| Compound | Symmetry | Case | Theory | Remark | Result |
|---|---|---|---|---|---|
| HgMg2S2Te | P3m1 | - | PET-OMAD-S (machine-learned potential) | - | formation energy -0.9 eV/atom |
| Cu2CdSiSe2Te2 | C2, #5 | - | PBEsol | - | mean electron effective mass 0.06 m_e |
| HfNbPtS6 | P3m1, #156 | - | r²SCAN | - | density of states within about 0.2 eV of the Fermi level 0.261 states/eV per atom |
| BaSnCuSe3 | P2_1/m, #11 | - | LDA | doubtful: it includes the strain energy of another functional's geometry | formation energy -0.9 eV/atom |
| Li3TaNb2Co3Al3 | Imm2, #44 | 33% unlike-species pairs, Imm2 ordering | PBEsol | - | volume 13 Å³/atom |
| Sr2GeO4 | Fddd | +1.6% uniaxial strain along [100], other dimensions held | PBEsol | doubtful | hole mass (harmonic mean over directions) 1.865 m_e |
| Co2PdMn4 | I4mm | - | PBEsol | not the ground state; doubtful | density of states within about 0.2 eV of the Fermi level 1.248 states/eV per atom; spin polarisation near the Fermi level 23.75 %; largest spin moment on one atom 1.511 μB |
| scandium monophosphide | P-6m2, #187 | -3% uniaxial strain parallel to [11-20] | PBEsol | - | density of states within about 0.2 eV of the Fermi level 0.143 states/eV per atom; energy relative to the unstrained cell 7.133 meV/atom; uniaxial stress, positive in tension -3.998 GPa |